Computed values

VASP (PBE) run on NV⁻ in 3C-SiC finished: axial ZFS parameter = 1680 MHz, E = 2.22 MHz, Fermi contact hyperfine coupling a of ¹³C at C1 = 41.5 MHz, ¹³C dipolar hyperfine coupling b at C1 = 22.0 MHz